First-principles data

## RaSr2Ca (space group R-3m)
GGA-PBEsol results
formation enthalpy: 0.04 eV atom⁻¹